DFT results

crystal	system	method	remark	IP_vert [eV]	adiabatic ionization energy (AIE) [eV]	vertical EA [eV]	electron affinity E(optimized neutral) − E(optimized anion) [eV]	anion vertical electron detachment energy (VEDE) [eV]
gaseous MoO2(OiPr)	name: isopropoxodioxomolybdenum	B2GP-PLYP-D3(BJ)//ωB97X-D3(BJ)	not checked against measurements	8.35	8.09	1.42	1.68	1.77